DFT results

[GGA-PBEsol] AuIn2 (P4/mmm, No. 123) (remark: doubtful): e-ph resistivity at 300 K (I ∥ ab) = 16.63 μΩ·cm [observed: AuIn2 (Fm-3m): resistivity 6.3 μΩ cm (273 K)]
[r²SCAN] Zr4InO2S (P-6m2): e-ph resistivity at 300 K (I ∥ ab) = 168.8 μΩ·cm, c-axis electron-phonon resistivity at 300 K = 164.8 μΩ·cm, electron-phonon coupling parameter = 1.081, conduction-electron mean free path at 300 K = 1.528 nm
[r²SCAN] CaLu3 (P-6m2) (remark: doubtful): e-ph resistivity at 300 K (I ∥ ab) = 112.0 μΩ·cm, c-axis electron-phonon resistivity at 300 K = 224.6 μΩ·cm, electron-phonon coupling parameter = 0.334, conduction-electron mean free path at 300 K = 2.594 nm
[r²SCAN] BaRhAu2 (R-3m): e-ph resistivity at 300 K (I ∥ ab) = 20.89 μΩ·cm, c-axis electron-phonon resistivity at 300 K = 129.9 μΩ·cm, electron-phonon coupling parameter = 0.396, conduction-electron mean free path at 300 K = 6.437 nm
[r²SCAN] SrPdP (P63/mmc): e-ph resistivity at 300 K (I ∥ ab) = 18.15 μΩ·cm, electron-phonon coupling parameter = 0.486, conduction-electron mean free path at 300 K = 7.008 nm
[r²SCAN] Ru2Al7 (P-31m, No. 162) (remark: doubtful): e-ph resistivity at 300 K (I ∥ ab) = 25.80 μΩ·cm, electron-phonon coupling parameter = 0.511
[r²SCAN] LuB2C2 (P4/mbm): e-ph resistivity at 300 K (I ∥ ab) = 19.11 μΩ·cm, c-axis electron-phonon resistivity at 300 K = 20.17 μΩ·cm, electron-phonon coupling parameter = 0.583, conduction-electron mean free path at 300 K = 8.718 nm
[r²SCAN] HfIrAu2 (P4/mmm, No. 123): e-ph resistivity at 300 K (I ∥ ab) = 28.53 μΩ·cm, c-axis electron-phonon resistivity at 300 K = 80.39 μΩ·cm, electron-phonon coupling parameter = 0.510, conduction-electron mean free path at 300 K = 4.326 nm
[GGA-PBEsol] Sr5Mg (P-62m, No. 189), on the lattice of Ca5Mg (remark: doubtful): e-ph resistivity at 300 K (I ∥ ab) = 70.41 μΩ·cm, c-axis electron-phonon resistivity at 300 K = 173.6 μΩ·cm, electron-phonon coupling parameter = 0.285, conduction-electron mean free path at 300 K = 9.347 nm
[r²SCAN] TaNbMo2C3 (R3m): e-ph resistivity at 300 K (I ∥ ab) = 52.52 μΩ·cm, c-axis electron-phonon resistivity at 300 K = 103.8 μΩ·cm, electron-phonon coupling parameter = 1.066, conduction-electron mean free path at 300 K = 1.987 nm
[r²SCAN] Zr4InB2Se (P-6m2): e-ph resistivity at 300 K (I ∥ ab) = 32.62 μΩ·cm, c-axis electron-phonon resistivity at 300 K = 336.7 μΩ·cm, conduction-electron mean free path at 300 K = 4.400 nm
[r²SCAN] NbAl (P4/nmm, No. 129): e-ph resistivity at 300 K (I ∥ ab) = 28.59 μΩ·cm, c-axis electron-phonon resistivity at 300 K = 43.65 μΩ·cm, electron-phonon coupling parameter = 0.657, conduction-electron mean free path at 300 K = 3.391 nm
[r²SCAN] Ru3Cu2Al5 (P4/mmm, No. 123): e-ph resistivity at 300 K (I ∥ ab) = 9.663 μΩ·cm, c-axis electron-phonon resistivity at 300 K = 23.79 μΩ·cm, electron-phonon coupling parameter = 0.322, conduction-electron mean free path at 300 K = 10.03 nm
[r²SCAN] Hf2CS (R-3m, No. 166): e-ph resistivity at 300 K (I ∥ ab) = 25.06 μΩ·cm, c-axis electron-phonon resistivity at 300 K = 165.4 μΩ·cm, electron-phonon coupling parameter = 0.380, conduction-electron mean free path at 300 K = 8.479 nm
[r²SCAN] MgRh6Si4 (P-6m2, No. 187): e-ph resistivity at 300 K (I ∥ ab) = 27.07 μΩ·cm, c-axis electron-phonon resistivity at 300 K = 22.02 μΩ·cm, electron-phonon coupling parameter = 0.264, conduction-electron mean free path at 300 K = 8.393 nm
[r²SCAN] Ti6Ga2As (P-62m): e-ph resistivity at 300 K (I ∥ ab) = 142.1 μΩ·cm, c-axis electron-phonon resistivity at 300 K = 20.72 μΩ·cm, electron-phonon coupling parameter = 0.393, conduction-electron mean free path at 300 K = 3.494 nm
[r²SCAN] CaZr2Pd2 (I4/mmm, No. 139): e-ph resistivity at 300 K (I ∥ ab) = 25.67 μΩ·cm, c-axis electron-phonon resistivity at 300 K = 26.04 μΩ·cm, electron-phonon coupling parameter = 0.193, conduction-electron mean free path at 300 K = 11.26 nm
[r²SCAN] LaGa6Si (P4/mmm): e-ph resistivity at 300 K (I ∥ ab) = 17.30 μΩ·cm, c-axis electron-phonon resistivity at 300 K = 89.84 μΩ·cm, electron-phonon coupling parameter = 0.826, conduction-electron mean free path at 300 K = 5.085 nm
[GGA-PBEsol] Ti2Ge (P4/nmm): e-ph resistivity at 300 K (I ∥ ab) = 33.44 μΩ·cm, c-axis electron-phonon resistivity at 300 K = 81.79 μΩ·cm, electron-phonon coupling parameter = 0.487, conduction-electron mean free path at 300 K = 3.493 nm
[r²SCAN] Pt3In (P63/mmc, No. 194): e-ph resistivity at 300 K (I ∥ ab) = 54.98 μΩ·cm, c-axis electron-phonon resistivity at 300 K = 24.29 μΩ·cm, electron-phonon coupling parameter = 0.468, conduction-electron mean free path at 300 K = 3.815 nm
[r²SCAN] Rh3Zn2In (P4/mmm, No. 123): e-ph resistivity at 300 K (I ∥ ab) = 4.013 μΩ·cm, c-axis electron-phonon resistivity at 300 K = 5.190 μΩ·cm, electron-phonon coupling parameter = 0.124, conduction-electron mean free path at 300 K = 26.68 nm
[r²SCAN] Ir2RhZn (I-4m2, No. 119): e-ph resistivity at 300 K (I ∥ ab) = 8.425 μΩ·cm, c-axis electron-phonon resistivity at 300 K = 15.03 μΩ·cm, electron-phonon coupling parameter = 0.208, conduction-electron mean free path at 300 K = 12.14 nm
[r²SCAN] Ta2W7 (P-3m1, No. 164): e-ph resistivity at 300 K (I ∥ ab) = 4.858 μΩ·cm, c-axis electron-phonon resistivity at 300 K = 5.968 μΩ·cm, electron-phonon coupling parameter = 0.170, conduction-electron mean free path at 300 K = 24.53 nm
[r²SCAN] CaLaAg2As2 (P-3m1, No. 164), on the lattice of CaLaPd2As2: e-ph resistivity at 300 K (I ∥ ab) = 70.08 μΩ·cm, c-axis electron-phonon resistivity at 300 K = 230.6 μΩ·cm, electron-phonon coupling parameter = 0.542, conduction-electron mean free path at 300 K = 3.323 nm
[GGA-PBEsol] AuAg2Zn (P4/mmm, No. 123), on the lattice of AuCu2Zn: e-ph resistivity at 300 K (I ∥ ab) = 3.029 μΩ·cm, c-axis electron-phonon resistivity at 300 K = 3.894 μΩ·cm, electron-phonon coupling parameter = 0.189, conduction-electron mean free path at 300 K = 27.11 nm
[GGA-PBEsol] Y2Pt3PdSi2 (P3m1, No. 156), on the lattice of Y2Pt3PdGa2: e-ph resistivity at 300 K (I ∥ ab) = 16.22 μΩ·cm, c-axis electron-phonon resistivity at 300 K = 47.17 μΩ·cm, electron-phonon coupling parameter = 0.406, conduction-electron mean free path at 300 K = 6.817 nm
[r²SCAN] RuIr2 (I4/mmm, No. 139), on the lattice of RuPt2: e-ph resistivity at 300 K (I ∥ ab) = 8.865 μΩ·cm, c-axis electron-phonon resistivity at 300 K = 11.45 μΩ·cm, electron-phonon coupling parameter = 0.576, conduction-electron mean free path at 300 K = 5.494 nm
[r²SCAN] Ta3NbN2 (P3m1, No. 156): e-ph resistivity at 300 K (I ∥ ab) = 22.92 μΩ·cm, c-axis electron-phonon resistivity at 300 K = 13.79 μΩ·cm, electron-phonon coupling parameter = 0.607, conduction-electron mean free path at 300 K = 5.549 nm
[r²SCAN] SrPtZn2 (R3m, No. 160): e-ph resistivity at 300 K (I ∥ ab) = 15.94 μΩ·cm, c-axis electron-phonon resistivity at 300 K = 58.48 μΩ·cm, electron-phonon coupling parameter = 0.511, conduction-electron mean free path at 300 K = 6.995 nm
[r²SCAN] Ca3Al4Zn2 (P-62m, No. 189): e-ph resistivity at 300 K (I ∥ ab) = 32.82 μΩ·cm, c-axis electron-phonon resistivity at 300 K = 16.09 μΩ·cm, electron-phonon coupling parameter = 0.269, conduction-electron mean free path at 300 K = 9.186 nm
[GGA-PBEsol] BaPb3-type yttrium trialuminide: e-ph resistivity at 300 K (I ∥ ab) = 17.39 μΩ·cm, c-axis electron-phonon resistivity at 300 K = 16.75 μΩ·cm, electron-phonon coupling parameter = 0.271, conduction-electron mean free path at 300 K = 11.98 nm
[GGA-PBEsol] TaHfWMo (P4mm, No. 99), on the lattice of TaNbWMo: e-ph resistivity at 300 K (I ∥ ab) = 10.99 μΩ·cm, c-axis electron-phonon resistivity at 300 K = 11.16 μΩ·cm, electron-phonon coupling parameter = 0.671, conduction-electron mean free path at 300 K = 5.418 nm